Sn<sub>7</sub>ZnO<sub>8</sub> [Pmm2], -1.5% (001) biaxial strain, out-of-plane dimension fixed
functional: r2SCAN+D3(BJ)
mean nearest-neighbor separation: 2.143 Å
d<sub>min</sub>(O–first shell): 1.989 Å
largest O–ligand distance in the first coordination shell: 2.232 Å

CeRhIn<sub>5</sub> [P4/mmm], -3.6% (001) biaxial strain, out-of-plane dimension fixed
functional: PBE
mean nearest-neighbor separation: 2.863 Å
d<sub>min</sub>(In–first shell): 2.723 Å
largest In–ligand distance in the first coordination shell: 3.222 Å

CoF2 [P42/mnm], -3.6% biaxial strain in the (001) plane, other dimensions held
functional: r2SCAN
mean nearest-neighbor separation: 1.936 Å
d<sub>min</sub>(Co–first shell): 1.936 Å
largest Co–ligand distance in the first coordination shell: 2.018 Å

Hg<sub>2</sub>Cd<sub>2</sub>S<sub>3</sub>Se [P3m1], in the unit cell of Hg<sub>2</sub>Zn<sub>2</sub>S<sub>3</sub>Se
functional: r2SCAN
mean nearest-neighbor separation: 2.466 Å
avg. NN distance at the Cd site (4 neighbors): 2.494 Å

LiAgSn2 [P-3m1], on the lattice of LiCuSn2
functional: PBE
mean nearest-neighbor separation: 2.775 Å
avg. NN distance at the Ag site (8 neighbors): 2.786 Å

Y<sub>2</sub>O<sub>3</sub> [Pbcn], in the unit cell of In<sub>2</sub>O<sub>3</sub>
functional: PBEsol
mean nearest-neighbor separation: 2.150 Å
avg. NN distance at the Y site (6 neighbors): 2.201 Å

SnPbZrTiO6 [Imm2], +2.4% biaxial strain in the (001) plane, other dimensions held
functional: r2SCAN
mean nearest-neighbor separation: 2.042 Å
d<sub>min</sub>(O–first shell): 1.772 Å
largest O–ligand distance in the first coordination shell: 2.136 Å

TiNbRu<sub>2</sub> [P4/mmm], in the unit cell of TiMoRu<sub>2</sub>
functional: PBEsol
mean nearest-neighbor separation: 2.619 Å
avg. NN distance at the Nb site (14 neighbors): 2.867 Å

Ge<sub>2</sub>TeS<sub>2</sub>Se, 2D sheet
functional: PBEsol
mean nearest-neighbor separation: 2.475 Å
out-of-plane distance between the outermost atoms: 3.301 Å
a-axis lattice constant: 3.441 Å
cell parameter along the b axis: 6.243 Å
avg. NN distance at the Ge site (6 neighbors): 2.550 Å

HfO<sub>2</sub> [P4<sub>2</sub>/nmc], -3.6% (001) biaxial strain, out-of-plane dimension fixed
functional: PBEsol
mean nearest-neighbor separation: 2.046 Å
d<sub>min</sub>(O–first shell): 2.046 Å
largest O–ligand distance in the first coordination shell: 2.571 Å

Si<sub>4</sub>C<sub>3</sub>Ge [Amm2], under uniaxial strain of +2% in the [001] direction, other dimensions fixed
functional: r2SCAN
mean nearest-neighbor separation: 1.968 Å
d<sub>min</sub>(Ge–first shell): 2.230 Å
largest Ge–ligand distance in the first coordination shell: 2.237 Å

WMo<sub>3</sub>S<sub>8</sub> [Pmm2], +2.4% (010) biaxial strain, out-of-plane dimension fixed
functional: PBE+D3(BJ)
mean nearest-neighbor separation: 2.417 Å
d<sub>min</sub>(W–first shell): 2.414 Å
largest W–ligand distance in the first coordination shell: 2.421 Å

HfZrSe<sub>4</sub>, 2D sheet, in-plane strain: +2%, biaxial
functional: PBE
mean nearest-neighbor separation: 2.703 Å
out-of-plane distance between the outermost atoms: 3.092 Å
d<sub>min</sub>(Zr–first shell): 2.720 Å
largest Zr–ligand distance in the first coordination shell: 2.724 Å

SrPbHf<sub>2</sub>O<sub>6</sub> [Amm2], under uniaxial strain of -2.4% in the [010] direction, other dimensions fixed
functional: PBEsol
mean nearest-neighbor separation: 2.135 Å
d<sub>min</sub>(O–first shell): 2.016 Å
largest O–ligand distance in the first coordination shell: 2.147 Å

BN, 2D sheet, uniaxial strain of +1.2% parallel to the shortest primitive vector
functional: PBE
mean nearest-neighbor separation: 1.450 Å
out-of-plane distance between the outermost atoms: 0.000 Å
d<sub>min</sub>(B–first shell): 1.450 Å
largest B–ligand distance in the first coordination shell: 1.460 Å
in-plane transverse strain: -0.263 %

GdCo<sub>4</sub>B<sub>4</sub> [P4<sub>2</sub>/nmc], under uniaxial strain of +2.4% in the [110] direction, other dimensions fixed
functional: PBE
mean nearest-neighbor separation: 2.018 Å
d<sub>min</sub>(Co–first shell): 2.061 Å
largest Co–ligand distance in the first coordination shell: 2.137 Å

CaCdF<sub>4</sub> [P4/mmm], +1.6% (100) biaxial strain, out-of-plane dimension fixed
functional: PBE
mean nearest-neighbor separation: 2.394 Å
d<sub>min</sub>(F–first shell): 2.393 Å
largest F–ligand distance in the first coordination shell: 2.417 Å

Pd<sub>4</sub>Au<sub>3</sub>Ag<sub>2</sub>Sn<sub>3</sub> [P-3m1], +2.4% (11-20) biaxial strain, out-of-plane dimension fixed
functional: r2SCAN
mean nearest-neighbor separation: 2.800 Å
d<sub>min</sub>(Ag–first shell): 2.832 Å
largest Ag–ligand distance in the first coordination shell: 3.393 Å

GeSSe, 2D sheet
functional: PBEsol
mean nearest-neighbor separation: 2.464 Å
out-of-plane distance between the outermost atoms: 2.904 Å
a-axis lattice constant: 3.480 Å
avg. NN distance at the Ge site (6 neighbors): 2.480 Å

Cs<sub>2</sub>LiInBr<sub>6</sub> [P4/mmm], in the unit cell of Cs<sub>2</sub>LiInI<sub>6</sub>
functional: PBEsol
mean nearest-neighbor separation: 2.994 Å
avg. NN distance at the Br site (2 neighbors): 2.948 Å

ZrPtS<sub>4</sub> [P2/m], +1.5% (100) biaxial strain, out-of-plane dimension fixed
functional: r2SCAN+D3(BJ)
mean nearest-neighbor separation: 2.454 Å
d<sub>min</sub>(S–first shell): 2.427 Å
largest S–ligand distance in the first coordination shell: 2.569 Å

Li<sub>9</sub>Si<sub>4</sub> [P6<sub>3</sub>/mmc], in the unit cell of Li<sub>9</sub>Ge<sub>4</sub>
functional: PBE
mean nearest-neighbor separation: 2.573 Å
average distance from the Si site to its first coordination shell: 2.847 Å

LaGaO<sub>3</sub> [Imma], -2.4% (010) biaxial strain, out-of-plane dimension fixed
functional: PBEsol
mean nearest-neighbor separation: 2.019 Å
d<sub>min</sub>(Ga–first shell): 1.924 Å
largest Ga–ligand distance in the first coordination shell: 1.974 Å

anti-K2NiF4-type Sr<sub>4</sub>Sb<sub>2</sub>O, +4.5% [100]/[001] shear strain
functional: PBEsol
mean nearest-neighbor separation: 2.830 Å
d<sub>min</sub>(O–first shell): 2.469 Å
largest O–ligand distance in the first coordination shell: 2.470 Å

Hf4SSe5Te2 [Pm], on the lattice of Mo4SSe5Te2
functional: PBE+D3(BJ)
mean nearest-neighbor separation: 2.612 Å
avg. NN distance at the Hf site (6 neighbors): 2.662 Å

HfTi<sub>3</sub>Si<sub>4</sub> [Pm], under uniaxial strain of -4.5% in the [100] direction, other dimensions fixed
functional: PBEsol
mean nearest-neighbor separation: 2.443 Å
d<sub>min</sub>(Hf–first shell): 2.530 Å
largest Hf–ligand distance in the first coordination shell: 2.764 Å

HfNbSi2O8 [P2], -3.6% uniaxial strain along [100], other dimensions held
functional: PBE
mean nearest-neighbor separation: 1.824 Å
d<sub>min</sub>(Hf–first shell): 2.040 Å
largest Hf–ligand distance in the first coordination shell: 2.091 Å

GaAlBi<sub>2</sub> [R3m], in the unit cell of GaAlSb<sub>2</sub>
functional: PBEsol
mean nearest-neighbor separation: 2.654 Å
avg. NN distance at the Bi site (4 neighbors): 2.657 Å

Li<sub>2</sub>MnCoAs<sub>2</sub> [P-4m2], +2.4% (001) biaxial strain, out-of-plane dimension fixed
functional: PBE
remark: doubtful
mean nearest-neighbor separation: 2.526 Å
d<sub>min</sub>(Co–first shell): 2.425 Å
largest Co–ligand distance in the first coordination shell: 2.861 Å

GaAl<sub>3</sub>N<sub>4</sub> [Pm], under uniaxial strain of +3.6% in the [100] direction, other dimensions fixed
functional: PBEsol
mean nearest-neighbor separation: 1.919 Å
d<sub>min</sub>(N–first shell): 1.911 Å
largest N–ligand distance in the first coordination shell: 1.980 Å

CdZnO2 [P3m1], +1.5% biaxial strain in the (10-10) plane, other dimensions held
functional: PBEsol
mean nearest-neighbor separation: 2.036 Å
d<sub>min</sub>(O–first shell): 1.958 Å
largest O–ligand distance in the first coordination shell: 2.223 Å

Cd4S2SeTe [R3m], +2% biaxial strain in the (0001) plane, other dimensions held
functional: PBEsol
mean nearest-neighbor separation: 2.606 Å
d<sub>min</sub>(Cd–first shell): 2.535 Å
largest Cd–ligand distance in the first coordination shell: 2.834 Å